Within optB88-vdW//r²SCAN+rVV10, the reaction O-H* + Ru(tmm)(CO)3 → O-Ru(CO)3(tmm·H)* (Ru(tmm)(CO)3 = tricarbonyl(trimethylenemethane)ruthenium) at a full inhibitor layer of (dimethylamino)trimethylsilane (bound by SiMe3(NMe2) + H* → SiC3H9* + C2H7N; 2.5 per nm²) on (101) face of α-cristobalite (SiO2) bearing 4.9 single silanol groups per square nanometer (1.63 nm² periodic slab model) (remark: not checked against measurements; from a constrained structure, not a true saddle) is found to have a TS energy relative to separated reactants of 1.65 eV, an E_a from the adsorbed state of 2.27 eV and a change in transition-state energy due to the inhibitor (inhibited − uninhibited, most favorable site on each) of 1.29 eV.

Within rev-vdW-DF2//r²SCAN+rVV10, the reaction [C11H26NSi]* + Hf(NMe2)4 → NMe2* + [C11H26NSi]Hf(NMe2)3* (Hf(NMe2)4 = tetrakis(dimethylamido)hafnium) at a full inhibitor layer of (dimethylamino)dimethyl(octyl)silane (bound by SiMe2(nOct)(NMe2) → SiC12H28N* + ½ H2; 1.9 per nm²), less one molecule per cell, on bare Ru(0001) slab (1.57 nm² periodic slab model) (remark: not checked against measurements; from a constrained structure, not a true saddle; the reference layer relaxed to a lower form) is found to have a TS energy relative to separated reactants of 1.69 eV and an E_a from the adsorbed state of 2.73 eV.